Simulation summary

Al2CaN6Si2Sr (No. 1) by DFT (r2SCAN) -> hole mass (at 27° from c) 0.64 m_e, hole mass (at 27° from the normal to the ac plane) 1.9 m_e, hole mass (at 7° from the normal to the bc plane) 4.9 m_e
CuO7Se2V (No. 14) by r2SCAN+rVV10 -> hole mass (along b) 6.4 m_e, hole mass (along c) 18 m_e
F4RaSn (No. 129) by r2SCAN+rVV10 -> hole mass (in the ab plane) 1.6 m_e
CdCl2-type Br2Cd by r2SCAN+rVV10 -> hole mass (in the ab plane) 1.9 m_e, hole mass (along c) 0.86 m_e